The (211) surface of Pt2Ga3Ge [No. 224] was studied in r²SCAN, where its surface energy equals 1.16 J/m².

Within a learned potential, on a structure that the potential relaxed and DFT didn't, Cd15Zn16SnOTe31 [Cm] is found to have a volume by a learned potential, on a structure that it relaxed and DFT didn't of 30.35 Å³ per atom, a formation energy by a learned potential, on a structure that it relaxed and DFT didn't of -0.550 eV per atom and an energy above rivals by a learned potential, on a structure that it relaxed and DFT didn't of 38 meV per atom.